Computed values

Lu2Ni2Al (Immm) was studied in GGA-PBEsol (remark: not checked against measurements), where its ρ₀λ product along a (constant mean free path approximation) equals 9.03 ×10⁻¹⁶ Ω m², its b-axis ρ₀λ figure of merit in the constant-mean-free-path approximation equals 24.2 ×10⁻¹⁶ Ω m², its c-axis ρ₀λ figure of merit in the constant-mean-free-path approximation equals 13.3 ×10⁻¹⁶ Ω m² and its direction-averaged ρ₀λ product (constant mean free path approximation) equals 13.2 ×10⁻¹⁶ Ω m². Sc3OsC4 (Immm) was studied in r²SCAN + spin-orbit coupling (remark: not checked against measurements; the phonons aren't converged; the lattice has imaginary phonons at 295 K in one or more functionals), where its ρ₀λ product along a (constant mean free path approximation) equals 28.1 ×10⁻¹⁶ Ω m², its b-axis ρ₀λ figure of merit in the constant-mean-free-path approximation equals 9.39 ×10⁻¹⁶ Ω m², its c-axis ρ₀λ figure of merit in the constant-mean-free-path approximation equals 53.2 ×10⁻¹⁶ Ω m² and its direction-averaged ρ₀λ product (constant mean free path approximation) equals 18.6 ×10⁻¹⁶ Ω m².